DFT results

Calculations on Ba2PtZrO6 [Fm-3m] with DFT (r2SCAN) yield an elastic tensor component C11 of 340 GPa, an elastic tensor component C12 of 91.4 GPa and an elastic tensor component C44 of 82.2 GPa. With DFT (r2SCAN), we obtain for Mg2Pt3Ga [R-3m] an elastic tensor component C11 of 278 GPa, an elastic tensor component C12 of 97.1 GPa, an elastic tensor component C13 of 89.4 GPa, an elastic tensor component C33 of 280 GPa, an elastic tensor component C44 of 46.4 GPa and an elastic tensor component C14 of 15.9 GPa.